Task: estimate the a calculation of effective masses (r²SCAN on HSE06's structure, without spin-orbit coupling) result for the potassium silver palladium chloride K2AgPdCl5 in P4/mmm, No. 123.
Answer: r2SCAN DOS effective mass of the heavier carrier (electron or hole) 1.23 m0

Q: What does a calculation of effective masses (r²SCAN on HSE06+D3's structure, without spin-orbit coupling) give for the potassium palladium bromide K2PdBr6 in Fm-3m, No. 225?
A: The r2SCAN DOS effective mass of the heavier carrier (electron or hole) is 5.26 m0.